DFT results

crystal  functional  position of the first defect level above the top of the valence band [eV]  position of the last level below the conduction band minimum (CBM) [eV]  decimal logarithm of the dark-current density J<sub>d</sub> [A/cm²]
Te in 1.9 µm of silicon, doped to 2e14 cm⁻³  VASP (PBE, full mesh)  0.518  0.352  -16.7